AuKCl2 (010) (C2/m, monoclinic), 14.8 Å film by DFT-LDA (remark: doubtful: it includes the strain energy of another functional's geometry) -> surface energy 0.18 J/m2
Sc3Pd2 (R-3), Lu substituting for Sc (10-fold site), 1 in 18 by HSE12s -> density of states within about 0.4 eV of the Fermi level 0.817 states/eV per atom
RuPt4Pd (P4/mmm), (110) surface, 3.9 Å film by GGA-PBEsol -> surface energy 2.38 J/m2
In3HfSc2 (110) (P4/mmm, tetragonal), 4.5 Å film by r²SCAN -> surface energy 1.15 J/m2